## w-InN
PBE results
lowest optical phonon at the zone centre (negative if imaginary): 83.46 cm⁻¹

## SnHfS4 [Pmma, orthorhombic]
PET-OMAD-S (machine-learned potential) results
volume: 24.7 Å³/atom